Simulation summary

| crystal | symmetry | case | theory | result |
|---|---|---|---|---|
| triclinic BaPbHf2(BO3)4 | P-1, No. 2 | - | r2SCAN | bulk modulus 107 GPa |
| (3 3 1)-oriented cubic SnPo surface | Fm-3m, No. 225 | - | r²SCAN+rVV10 | surface energy 0.41 J/m2 |
| cubic barium aluminum silicide (Ba3Al7Si16) | P-43n, No. 218 | (1 0 0) surface plane | r2SCAN | surface energy 0.96 J/m2 |
| tellurite (TeO2) | - | - | a calculation of effective masses (r²SCAN on HSE06+D3's structure, without spin-orbit coupling) | holes' distance to the next band at their edge 0.30 eV |